Simulation summary

Crystal, System, Method, Remark, Si-29 contact hyperfine constant [MHz], Axial component b of the ²⁹Si hyperfine tensor (A∥ = a + 2b) [MHz]
4H-carborundum, "point defect Re(Si), 4H polytype, charge +2, spin 1/2, on the quasi-cubic site of Si, about C1 symmetry, nucleus: Si with 4 C at 1.87 to 1.92 Å, 3.17 Å from the atom with the most spin", DD-PBE0 on HSE06 geometries, the isotropic part lacks core polarization, -44.4, -5.18